Q: What does CCSD(T)//ωB97X-D3(BJ) give for gaseous ZnFCl (name: chlorofluorozinc)?
A: The vertical ionisation energy (VIE) is 12.16 eV.

Q: What does r²SCAN give for an O atom (bonded to 1 In and 2 Ga; 3.10 Å from the defect) at an O vacancy (charge +2; the missing O was bonded to 2 In and 1 Ga; nearest metals Ga at 2.4 Å, In at 2.5 Å, In at 2.5 Å, Ga at 3.0 Å and Zn at 3.1 Å) in amorphous InGaZnO4 (remark: not checked against measurements; a learned potential made the glass; without the cell's charged background, about 0.2 eV higher per unit of positive charge; with the core hole its sign may differ)?
A: The O 1s binding energy shift in the initial-state approximation, relative to the O mean in the pristine film is 0.14 eV and the O 1s BE shift (initial state only, same atom, defective minus pristine) is 0.34 eV.

Task: estimate the DD-PBE0 on HSE06 geometries result for a Nb_i center in silicon (charge 0, spin 1/2, about C3v symmetry, nucleus: Si with 4 Si at 2.32 to 2.48 Å and 1 Nb at 2.46 Å, 2.46 Å from the atom with the most spin, mean of 3 alike) (remark: sensitive to the k-mesh).
Answer: net unpaired spin inside the atomic Voronoi polyhedron 0.024 electrons

Q: What does PBE0-D3(BJ)//ωB97X-D3(BJ) give for the gas-phase dissociative electron attachment e⁻ + SiH2(NEtMe) → SiH2⁻ + NEtMe (remark: not checked against measurements)?
A: The reaction threshold energy from thermochemistry at 0 K is 1.80 eV.

Q: What does rev-vdW-DF2 give for CHCH(CH)O adsorbed on the Ir(211) surface (remark: this method missed its lab check)?
A: The formation energy (gas-phase references: CH4, H2O, H2) is 2.76 eV.

Q: What does r2SCAN+rVV10 give for m-phase HfO2 (P21/c) with a silicon content of 6.25% of all cations (in-plane cell vectors of the polar phase's (001) plane scaled by -3% biaxial strain, own orientation of lowest energy, one special quasi-random Hf30Si2O64 cell) (remark: not checked against measurements)?
A: The shortest axis of the pseudocubic unit cell is 4.838 Å, the intermediate pseudocubic lattice parameter is 5.112 Å and the longest pseudocubic lattice parameter is 5.360 Å.

Q: What does PBE0-D3(BJ) on r2SCAN+rVV10 geometries give for the reaction B-N + NH3 → B-NH2 + H-N of one molecule with one B-N bond in amorphous SiBCN with 8% H (modelled as Si28B24N54C8H10) (at one 1.45 Å bond picked as typical, with the attacked B bonded to 2 N and 1 C, and the leaving N to 1 B and 2 Si at angles of 104° and 116° to the bond) (remark: the glass is a bond-switching model; this glass's gap and easiest reactions may be those of defects; the attacked bond doesn't fully break)?
A: The theoretical zone-center band gap of the transition-state supercell is 4.06 eV and the theoretical product-state energy gap of the cell at the Gamma point is 4.15 eV.

Q: What does PBEsol ΔSCF on r2SCAN+rVV10 geometries give for a Cl atom (bonded to 3 Mo of the surface; one of 2 alike) of reacted SiH2Cl2 (split into SiH2 (on Mo) and 2 × Cl (on Mo)) on adsorbate-free Mo (110) facet (adsorption density 0.89 nm⁻²) (remark: its lab check passed, but had no case like this; other products may be lower)?
A: The Cl 2p3/2 BE (vs. EF, one-point calibration to experiment) is 199.42 eV.